Simulation summary

crystal & system & functional & remark & log₁₀ of the forward reaction rate (s⁻¹) including zero-point energy at 125 °C & log₁₀ of the forward reaction rate (s⁻¹) including zero-point energy at 400 °C & log10 k_−1 (k_−1 in s⁻¹, reverse step, ZPE-corrected) at 125 °C & log10 k_−1 (k_−1 in s⁻¹, reverse step, ZPE-corrected) at 400 °C \\
\hline
Si dangling bond back-bonded to three Si atoms near the Al$_{2}$O$_{3}$/Si(001) interface & 0.9 Å into the Si from interface 1, the upper (001) face of Si against Al2O3, total charge 0, reaction: Si-H → H in one of that atom's back bonds & HISS + transition-state theory with a kT/h prefactor & one path at one site in one model; the same calculation in HSE06 missed its lab check & -11.2 & -1.1 & 1.8 & 6.6 \\